Calculated properties

Compound & Symmetry & Method & Remark & Density of states within about 0.4 eV of the Fermi level [states/eV per atom] & Spin polarisation near the Fermi level [%] \\
\hline
samarium rhodium silicide (SmRh$_2$Si$_2$) & Fmmm, No. 69 & HSE & doubtful & 0.319 & 1.15 \\